First-principles data

With r2SCAN, we obtain for La3ZnGe3 [Imm2] a La 5d orbital occupancy per atom of 2.2, a band center ε_5d − EF of occupied La states of -1.84 eV, a La 4f orbital occupancy per atom of 0.1, a band center ε_4f − EF of occupied La states of -1.61 eV, a Zn 3d orbital occupancy per atom of 9.9 and a band center ε_3d − EF of occupied Zn states of -7.52 eV. Calculations on the lanthanum manganese copper silicide LaMnCuSi2 [I-4m2] with r2SCAN yield a La 5d orbital occupancy per atom of 2.4, a band center ε_5d − EF of occupied La states of -2.84 eV, a La 4f orbital occupancy per atom of 0.2, a band center ε_4f − EF of occupied La states of -2.01 eV, a Mn 3d orbital occupancy per atom of 5.6 and a band center ε_3d − EF of occupied Mn states of -3.12 eV. With r2SCAN, we obtain for the Au-Al compound Au4Al [Cmmm] an Au 5d orbital occupancy per atom of 9.7, a band center ε_5d − EF of occupied Au states of -4.62 eV, an Al 3p orbital occupancy per atom of 2.5 and a band center ε_3p − EF of occupied Al states of -4.29 eV. With r2SCAN, we obtain for ordered Mg0.5Hg0.5O [C2/c] a Hg 5d orbital occupancy per atom of 9.6, a centre of gravity of the occupied Hg 5d states with respect to the top of the valence band of -6.35 eV, an O 2p orbital occupancy per atom of 5.3 and a centre of gravity of the occupied O 2p states with respect to the top of the valence band of -1.85 eV. With r2SCAN, we obtain for the Hf-Zr-Ni-Bi compound Hf3Zr3NiBi2 [P-62m] a Bi 6s orbital occupancy per atom of 1.5, a band center ε_6s − EF of occupied Bi states of -11.87 eV, a Bi 6p orbital occupancy per atom of 3.6 and a band center ε_6p − EF of occupied Bi states of -3.62 eV. With r2SCAN, we obtain for the barium silver nitride Ba4AgN [P21/c] a Ba 5p orbital occupancy per atom of 6.0, a band center ε_5p − EF of occupied Ba states of -14.32 eV, an Ag 4d orbital occupancy per atom of 9.9, a band center ε_4d − EF of occupied Ag states of -4.89 eV, a N 2p orbital occupancy per atom of 4.7 and a band center ε_2p − EF of occupied N states of -2.30 eV. Calculations on the barium rhodium phosphide BaRh2P2 [I4/mmm] with r2SCAN yield a Ba 5p orbital occupancy per atom of 6.0, a band center ε_5p − EF of occupied Ba states of -14.18 eV, a Rh 4d orbital occupancy per atom of 8.3, a band center ε_4d − EF of occupied Rh states of -3.90 eV, a P 3p orbital occupancy per atom of 3.8 and a band center ε_3p − EF of occupied P states of -4.55 eV. With r²SCAN+U+rVV10, we obtain for Cr(NH3)4(OH)Cl2·2H2O [P-1] an O 2p orbital occupancy per atom of 5.0, a centre of gravity of the occupied O 2p states with respect to the top of the valence band of -3.74 eV, a Cl 3p orbital occupancy per atom of 5.7 and a centre of gravity of the occupied Cl 3p states with respect to the top of the valence band of -1.16 eV. With r2SCAN, we obtain for the Ba-Ga-Sn compound Ba2GaSn6 [Fm-3m] a Sn 5s orbital occupancy per atom of 1.6, a band center ε_5s − EF of occupied Sn states of -6.94 eV, a Sn 5p orbital occupancy per atom of 2.7 and a band center ε_5p − EF of occupied Sn states of -2.64 eV. Calculations on Sr2Sb2S5 [Ima2] with r²SCAN+rVV10 yield a Sb 5s orbital occupancy per atom of 1.8, a centre of gravity of the occupied Sb 5s states with respect to the top of the valence band of -9.07 eV, a Sb 5p orbital occupancy per atom of 2.5, a S 3p orbital occupancy per atom of 4.9 and a centre of gravity of the occupied S 3p states with respect to the top of the valence band of -3.06 eV. Calculations on the cesium platinum uranium selenide CsPtUSe3 [Cmcm] with r²SCAN+rVV10 yield a Cs 5p orbital occupancy per atom of 6.0, a band center ε_5p − EF of occupied Cs states of -8.93 eV, a Pt 5d orbital occupancy per atom of 8.8, a band center ε_5d − EF of occupied Pt states of -3.04 eV, a U 6d orbital occupancy per atom of 2.6 and a U 5f orbital occupancy per atom of 2.9. With r2SCAN, we obtain for the Y-Zr-Rh compound YZrRh [Pmmn] an Y 4d orbital occupancy per atom of 1.9, a band center ε_4d − EF of occupied Y states of -1.75 eV, a Zr 4d orbital occupancy per atom of 3.1, a band center ε_4d − EF of occupied Zr states of -1.83 eV, a Rh 4d orbital occupancy per atom of 8.4 and a band center ε_4d − EF of occupied Rh states of -2.60 eV. Calculations on the Sc-Ni-Pd-Cu compound Sc4NiPdCu2 [R-3m] with r2SCAN yield a Sc 3d orbital occupancy per atom of 1.9, a band center ε_3d − EF of occupied Sc states of -2.09 eV, a Ni 3d orbital occupancy per atom of 8.9, a band center ε_3d − EF of occupied Ni states of -2.03 eV, a Pd 4d orbital occupancy per atom of 9.3 and a band center ε_4d − EF of occupied Pd states of -3.77 eV. Calculations on the Zr-Tc-Zn compound Zr3TcZn2 [P4/mmm] with r2SCAN yield a Zr 4d orbital occupancy per atom of 3.3, a band center ε_4d − EF of occupied Zr states of -1.84 eV, a Tc 4d orbital occupancy per atom of 6.3, a band center ε_4d − EF of occupied Tc states of -2.00 eV, a Zn 3d orbital occupancy per atom of 9.9 and a band center ε_3d − EF of occupied Zn states of -7.18 eV. Calculations on Hf2CrIn [P4/mmm] with r2SCAN yield a Hf 5d orbital occupancy per atom of 3.0, a band center ε_5d − EF of occupied Hf states of -1.98 eV, a Cr 3d orbital occupancy per atom of 5.2, a band center ε_3d − EF of occupied Cr states of -1.30 eV, an In 5s orbital occupancy per atom of 1.0 and a band center ε_5s − EF of occupied In states of -6.40 eV. Calculations on the Rh-Pt-Ag-Sn compound RhPtAgSn [F-43m] with r2SCAN yield a Rh 4d orbital occupancy per atom of 8.6, a band center ε_4d − EF of occupied Rh states of -2.19 eV, a Pt 5d orbital occupancy per atom of 9.2, a band center ε_5d − EF of occupied Pt states of -3.51 eV, an Ag 4d orbital occupancy per atom of 9.8 and a band center ε_4d − EF of occupied Ag states of -4.93 eV. Calculations on the Ti-Rh-Ga compound Ti6RhGa [Amm2] with r2SCAN yield a Ti 3d orbital occupancy per atom of 2.9, a band center ε_3d − EF of occupied Ti states of -1.40 eV, a Rh 4d orbital occupancy per atom of 8.3, a band center ε_4d − EF of occupied Rh states of -3.11 eV, a Ga 4s orbital occupancy per atom of 1.2 and a band center ε_4s − EF of occupied Ga states of -6.94 eV. With r²SCAN+U, we obtain for the aluminum vanadium oxide Al4V2O9 [P-3c1] an Al 3p orbital occupancy per atom of 0.7, a centre of gravity of the occupied Al 3p states with respect to the top of the valence band of -5.86 eV, a V 3d orbital occupancy per atom of 3.1, a centre of gravity of the occupied V 3d states with respect to the top of the valence band of -2.36 eV, an O 2p orbital occupancy per atom of 5.1 and a centre of gravity of the occupied O 2p states with respect to the top of the valence band of -4.59 eV. Calculations on Tl2AsOF5 [I4mm] with r²SCAN+rVV10 yield an As 4p orbital occupancy per atom of 1.0, a centre of gravity of the occupied As 4p states with respect to the top of the valence band of -6.78 eV, an O 2p orbital occupancy per atom of 4.9, a centre of gravity of the occupied O 2p states with respect to the top of the valence band of -1.74 eV, a F 2p orbital occupancy per atom of 5.5 and a centre of gravity of the occupied F 2p states with respect to the top of the valence band of -4.54 eV. Calculations on PtCuAu [I4mm] with r2SCAN yield a Pt 5d orbital occupancy per atom of 9.2, a band center ε_5d − EF of occupied Pt states of -2.80 eV, a Cu 3d orbital occupancy per atom of 9.8, a band center ε_3d − EF of occupied Cu states of -2.42 eV, an Au 5d orbital occupancy per atom of 9.7 and a band center ε_5d − EF of occupied Au states of -4.51 eV. With r2SCAN, we obtain for the molybdenum chromium phosphide MoCrP2 [Imm2] a Mo 4d orbital occupancy per atom of 5.5, a band center ε_4d − EF of occupied Mo states of -3.23 eV, a Cr 3d orbital occupancy per atom of 5.2, a band center ε_3d − EF of occupied Cr states of -2.42 eV, a P 3p orbital occupancy per atom of 3.5 and a band center ε_3p − EF of occupied P states of -4.55 eV. Calculations on the Ti-Ni-Zn compound Ti4Ni2Zn5 [P2/m] with r2SCAN yield a Ti 3d orbital occupancy per atom of 3.2, a band center ε_3d − EF of occupied Ti states of -1.65 eV, a Ni 3d orbital occupancy per atom of 8.8, a band center ε_3d − EF of occupied Ni states of -2.38 eV, a Zn 3d orbital occupancy per atom of 9.9 and a band center ε_3d − EF of occupied Zn states of -7.40 eV. With r²SCAN+rVV10, we obtain for Cs2TiBr4Cl2 [C2/m] a Cs 5p orbital occupancy per atom of 6.0, a centre of gravity of the occupied Cs 5p states with respect to the top of the valence band of -6.55 eV, a Ti 3d orbital occupancy per atom of 2.5, a Br 4p orbital occupancy per atom of 5.5, a centre of gravity of the occupied Br 4p states with respect to the top of the valence band of -1.38 eV and a Cl 3p orbital occupancy per atom of 5.5. Calculations on the Au-Sn compound AuSn2 [R-3m] with r2SCAN yield an Au 5d orbital occupancy per atom of 9.6, a band center ε_5d − EF of occupied Au states of -5.28 eV, a Sn 5s orbital occupancy per atom of 1.7, a band center ε_5s − EF of occupied Sn states of -6.96 eV, a Sn 5p orbital occupancy per atom of 2.5 and a band center ε_5p − EF of occupied Sn states of -3.54 eV.